When gaseous [Mg(SH)2]2 is calculated with PBE0-D3(BJ), the shortest Mg-S distance (centre to ligand) is 2.290 Å, the longest Mg-S distance (centre to ligand) is 2.464 Å, the intrinsic atomic orbital charge on the central Mg is 1.45 e, the Bader charge on the central Mg is 1.63 e and the distance between the two central atoms is 3.224 Å.